First-principles data

We ran r2SCAN meta-GGA on a defect pair of Ga incorporated on the Al sublattice and Si incorporated on the Al sublattice in aluminium nitride (charge -1, atom: Si with 4 N at 1.68 to 1.80 Å, part of the defect) and found that its ground-state q_Bader(Si) is 3.05 e.